DFT results

- langasite-type Sr₃Al₃NbSi₂O₁₄: DFT (r2SCAN) magnetic moment 0.00 μB per atom
- Ca₃MoO₆ in #148: r²SCANh magnetic moment 0.00 μB per atom
- antiperovskite Y₃SnC: DFT (r2SCAN) magnetic moment 0.00 μB per atom
- MgCN₂ in #166: DFT (r2SCAN) magnetic moment 0.00 μB per atom
- GaAl₃N₄ in #6: hybrid DFT (HSE06) magnetic moment 0.00 μB per atom
- LiNO₃ in #167: rev-vdW-DF2 magnetic moment 0.00 μB per atom
- Hf4TiC5 in R-3m: DFT (r2SCAN) magnetic moment 0.00 μB per atom
- NaYS2 in R-3m: DFT (r2SCAN) magnetic moment 0.00 μB per atom
- MgGa2H2F6 in P-3m1: r²SCAN+rVV10 magnetic moment 0.00 μB per atom
- CdZnGe₂P₄ in #82: r²SCAN+rVV10 magnetic moment 0.00 μB per atom
- SbAsSe3 in Pnma: r²SCANh magnetic moment 0.00 μB per atom
- RbLiZn₃O₄ in #8: DFT (r2SCAN) magnetic moment 0.00 μB per atom
- Sr₃Ir(CN)₃ in #176: DFT (r2SCAN) magnetic moment 0.00 μB per atom
- CaMgSn in Pnma: DFT (r2SCAN) magnetic moment 0.00 μB per atom
- BiScO₄ in #109: DFT (r2SCAN) magnetic moment 0.00 μB per atom
- ScTi₂Cu₄ in #139: DFT (r2SCAN) magnetic moment 0.00 μB per atom
- Mn3PdS6 in R-3: DFT (r2SCAN) magnetic moment 0.00 μB per atom
- Pb₂SeI₂ in #166: HSE06+D3 magnetic moment 0.00 μB per atom
- Sc₂TiO₅ in #36: hybrid DFT (HSE06) magnetic moment 0.00 μB per atom
- Ba₈HgN₄ in #166: r²SCAN+rVV10 (remark: the magnetic order is undecided) magnetic moment 0.00 μB per atom
- Zr₂Ir₃Si₅ in #72: DFT (r2SCAN) magnetic moment 0.00 μB per atom
- V₁₂CuGe₃ in #47: DFT (r2SCAN) magnetic moment 0.00 μB per atom
- RbErO₂ in #166: r²SCAN+rVV10 (remark: 4f moments left out) magnetic moment 0.00 μB per atom
- SrAg₃O₄ in #223: DFT (r2SCAN) magnetic moment 0.00 μB per atom